Simulation summary

DFT (r2SCAN) gives Ti3N2S (space group P63/mmc) an imaginary dielectric function ε_2 (interband only) at 0.5 eV of 113, an imaginary dielectric function ε_2 (interband only) at 0.75 eV of 75, an imaginary dielectric function ε_2 (interband only) at 1 eV of 57, an imaginary dielectric function ε_2 (interband only) at 1.25 eV of 60, an imaginary dielectric function ε_2 (interband only) at 1.5 eV of 38 and an imaginary dielectric function ε_2 (interband only) at 2 eV of 12.